DFT results

adsorbate-free Mo (110) facet, surface Mo atom (bonded to 10 Mo, and to Cl and Ti of the adsorbate; 0.1 Å above the adsorbate-free surface's top heavy atom; one of 3 alike) beside the adsorbed product of the step TiCl3* → TiCl2* + Cl* (earlier: TiCl4 dissociates at its bond to Cl), at a coverage of 0.89/nm² / r²SCAN on r²SCAN+rVV10 geometries (remark: the product may have lower forms) / ground-state QTAIM charge of Mo 0.14 e / q$_{Bader}$(Mo) with the core hole (hole charge included) -0.31 e / initial-state Mo 3d5/2 CLS range over like atoms (max − min) 0.15 eV